Q: What does r2SCAN give for an iron interstitial defect (Fe_i) in gallium(III) nitride (net charge: +2, number of unpaired electrons: 4)?
A: The Fe–N interatomic distance (3 closest N neighbours) is 1.93 Å, the longitudinal force constant Φ_L(Fe–N) for the 3 N atoms nearest to Fe is 9.1 eV/Å², the Fe–Ga interatomic distance (3 closest Ga neighbours) is 2.41 Å, the longitudinal force constant Φ_L(Fe–Ga) for the 3 Ga atoms nearest to Fe is 7.4 eV/Å², the distance from Fe to each of its 4th through 6th closest Ga neighbors is 2.49 Å and the k_stretch(Fe–Ga) for the 4th–6th nearest Ga is 5.1 eV/Å².